formula, symmetry, system, functional, remark, q_max (stable charge states) [e], minimum stable charge state [e]
3C-SiC, F-43m, Nb on C's site, DFT-HSE06, a further charge may be stable, 3, 0.00